Compound  Space group  System  Theory  N(E) within ~0.2 eV of EF [states/eV per atom]
(001)-oriented orthorhombic Al5Ru6Mo surface  Immm, no. 71  film thickness 19.0 Å  r2SCAN+D3(BJ)  0.506